Simulation summary

We ran rev-vdW-DF2 on MoO₂I* → MoO₂* + I* on the Mo/Si-terminated (110) surface of tetragonal MoSi₂ (remark: the saddle has no imaginary mode on a rigid slab) and found that its length of the breaking Mo-I bond in the transition state is 5.87 Å, its net Bader charge of the adsorbate at the transition state is -1.39 e and its ZPVE correction to the forward barrier height is 0.00 eV.